Within DFT-PBEsol, ordered CdSnAsP0.5Sb0.5 (space group #5) is found to have a S-wave velocity of the polycrystalline material of 2.045 km s⁻¹ and a θ_D from the mean sound velocity of 222.6 K.